Calculated properties

formula	space group	system	functional	remark	result
FeCoNi	I4mm	substitutional Zn impurity at the Fe site, substitution level 1/9	DFT-PBE	-	substitutional energy -0.1 eV
infinite-layer CaCuO$_2$	-	substitutional Na impurity at the Ca site, substitution level 1/8	DFT-PBEsol	-	density of electronic states g(E) within roughly 0.4 eV on either side of the Fermi level 0.231 states/eV per atom
HgZn3S4	P-4m2	Bi substituting for S (next to 4 Zn), under +1.2% of biaxial strain in the (001) plane (on the ordered crystal's own axes), 1 in 16	DFT-PBEsol	doubtful	M$_{tot}$ per cell 0.333 μB; largest single-site spin moment (m$_{max}$) 0.056 μB
Fe$_3$Co	P4/mmm	-	DFT (LDA)	-	density of electronic states g(E) within roughly 0.4 eV on either side of the Fermi level 0.617 states/eV per atom; electron spin polarization in an energy window around E$_F$ -9.22 %; largest single-site spin moment (m$_{max}$) 2.627 μB
Ta$_3$Mo	Fm-3m	-	DFT-PBE	-	volumetric mass density 15.13 g/cm^3; mean nearest-neighbour (NN) spacing 2.835 Å; lattice parameter a 6.546 Å; average distance d$_{avg}$ from Mo to the 8 nearest atoms 2.835 Å; average distance d$_{avg}$ from Ta to the 8 nearest atoms 2.835 Å
InGa$_3$Te$_2$SeS	-	sheet	DFT-r2SCAN	-	formation energy from the elements -0.5 eV atom⁻¹
SnGe$_2$Si$_9$	Cm	-	DFT-r2SCAN	-	m$_e$* 0.27 mₑ
BiSbSeTe2	R3m	sheet, 1 layer	PBE+D3(BJ)	doubtful	electron affinity (EA) 4.3 eV
MgZn$_2$Se$_3$	Imm2	(010)-oriented surface, 18.3 Å thick layer	DFT-PBE	-	ionization energy 6.0 eV
BaNiS2	P4/nmm	Fe substituting for Ni, 12.5% Fe	DFT-PBEsol	-	density of electronic states g(E) within roughly 0.4 eV on either side of the Fermi level 0.526 states/eV per atom; electron spin polarization in an energy window around E$_F$ -1.63 %; M$_{tot}$ per cell 1.211 μB; largest single-site spin moment (m$_{max}$) 2.135 μB
Cu$_2$SeBr	R3m	substitutional Cl impurity at the Br site, 25% Cl substitution	PBE+D3	-	density of electronic states g(E) within roughly 0.4 eV on either side of the Fermi level 0.543 states/eV per atom
TaRuCo$_2$	P4/mmm	-	DFT-PBEsol	-	density of electronic states g(E) within roughly 0.4 eV on either side of the Fermi level 1.057 states/eV per atom
Sb2Se2Te	R3m	neutral Sb-on-Te antisite, under +2% of biaxial strain in the (0001) plane, 35-atom cell, from the pure elements	revTPSS	doubtful: it includes the strain energy of another functional's geometry	ΔE$_f$ 0.7 eV
W$_2$MoS$_6$	Cm	sheet, number of layers: 1	DFT (LDA)	-	ionization energy 6.0 eV
InAlS$_3$	R3c	(11-20)-oriented surface, 6.4 Å thick layer	DFT-PBEsol	-	electron affinity (EA) 5.0 eV
CdSiSeTe$_2$	R3m	sheet, number of layers: 2	optB88-vdW	doubtful	workfunction 4.7 eV
Ta$_2$W$_2$Se$_7$Te	Cm	-	PBE+D3(BJ)	-	average distance d$_{avg}$ from Ta to the 6 nearest atoms 2.598 Å
HfTi$_3$O$_8$	P2	neutral Li interstitial, 24 atoms per supercell	DFT-PBE	-	greatest distance moved by any host atom 0.160 Å
CuAl3	P-3m1	Cd substituting for Al (next to 9 Al and 3 Cu), 1 in 27	DFT (LDA)	doubtful: it includes the strain energy of another functional's geometry	substitutional energy 0.6 eV
GeSi$_5$	I-4m2	(100)-oriented surface, film thickness: 3.9 Å, termination: H	DFT-PBEsol	-	theoretical band-gap energy 2.0 eV
MoIr	P-6m2	(11-20)-oriented surface, 8.3 Å thick layer	SCAN	-	workfunction 4.6 eV
Ti4Cu2O	F-43m	-	MACE-MPA-0 (machine-learned potential)	-	formation energy from the elements -0.8 eV atom⁻¹
Sn$_2$CGe	P3m1	(11-20)-oriented surface, 7.9 Å thick layer	SCAN	doubtful: it includes the strain energy of another functional's geometry	surface energy γ 0.5 J m⁻²
Sc2GeHfO7	Cm	(010) surface, 13.2 Å film	HSEsol	-	ionization energy 7.8 eV
ZnSiN2	P3m1	-	GLLB-SC	-	theoretical min. direct gap 1.936 eV
InGaZnO4	R3m	(11-20) surface, 6.6 Å film	DFT (LDA)	-	surface energy γ 1.3 J m⁻²
CaPbMg$_4$S$_6$O$_{24}$	P-3	-	DFT-r2SCAN	-	formation energy from the elements -2.1 eV atom⁻¹
r-BN	R3m	sheet, number of layers: 4	rev-vdW-DF2	-	m$_e$* 0.50 mₑ
beta-TiCl$_3$	P6$_3$/mcm	substitutional Zr impurity at the Ti site, substitution level 1/6	rev-vdW-DF2	-	lattice parameter a 6.214 Å; unit cell dimension c 5.718 Å; mean dopant-site bond length (CN = 6) 2.505 Å; relative change in volume per atom 2.364 %
Cs$_2$NiF$_6$	Fm-3m	(110)-oriented surface, 6.2 Å thick layer	PET-OMAD-S (machine-learned potential)	-	surface energy γ 0.1 J m⁻²
NbTiN$_2$	P-3m1	(10-10)-oriented surface, 5.0 Å thick layer	PET-OMat-S (machine-learned potential)	-	surface energy γ 1.5 J m⁻²
SrCaCu2O4	P4/mmm	neutral Cu vacancy, 32-atom cell, from the pure elements	DFT-PBE	-	ΔE$_f$ 1.2 eV